As measured, Pd (Fm-3m) has a bulk modulus of 180.8 GPa (fcc). We ran PBE on Pd (Fm-3m) and found that its compression modulus is 172 GPa. When SrAl2 (Fd-3m) (lattice fixed to that of BaAl2) is calculated with r2SCAN, the compression modulus is 35 GPa. When CsCl-type LuHg (Pm-3m) is calculated with PET-MAD-S 1.6 (machine-learned potential), the compression modulus is 76 GPa. When In3Ga2AlAs6 (Cm) is calculated with MACE-MPA-0 (machine-learned potential), the compression modulus is 57 GPa. We ran LDA on Cs2InAlCl6 (Fm-3m) and found that its compression modulus is 29 GPa. When ordered Sc0.875Al0.125N (C2/m) is calculated with PBEsol, the compression modulus is 216 GPa. When B2Al3AsSb4 (Imm2) is calculated with MACE-MPA-0 (machine-learned potential), the compression modulus is 65 GPa. When PdPt3O3Te (Pm) is calculated with PBEsol, the compression modulus is 134 GPa.